Computed values

* C14 CaAl2 (space group P63/mmc): r²SCAN per-atom electron population of the occupied Al(3p) states 2.5, E<sub>F</sub>-referenced center of mass of the occupied Al 3p partial DOS -2.86 eV
* Ba<sub>3</sub>Pd<sub>4</sub>Au<sub>4</sub> (space group I-43m, no. 217): r²SCAN per-atom electron population of the occupied Ba(5p) states 6.0, E<sub>F</sub>-referenced center of mass of the occupied Ba 5p partial DOS -13.87 eV, per-atom electron population of the occupied Pd(4d) states 9.5, E<sub>F</sub>-referenced center of mass of the occupied Pd 4d partial DOS -2.21 eV, per-atom electron population of the occupied Au(5d) states 9.8, E<sub>F</sub>-referenced center of mass of the occupied Au 5d partial DOS -4.02 eV